DFT results

At the PET-MAD-S 1.6 (machine-learned potential) level, Ga8Pt6Si (10-11) (R-3) (11.7 Å thick layer) shows a surface energy of 1.26 J/m².

According to PET-OMat-S (machine-learned potential), the (100) surface of Zr2Al3 (Fdd2) (11.9 Å film) has a surface energy of 1.70 J/m².